First-principles data

[r2SCAN+rVV10//rev-vdW-DF2] surface-bound H2O on aluminum-terminated Ni2Al3(10-11) (remark: the same calculation in rev-vdW-DF2 missed its lab check on binding energies): harmonic ΔG_ads at 200 °C, 10 Pa = 0.23 eV, harmonic ΔG_ads at 300 °C, 10 Pa = 0.45 eV, harmonic ΔG_ads at 400 °C, 10 Pa = 0.66 eV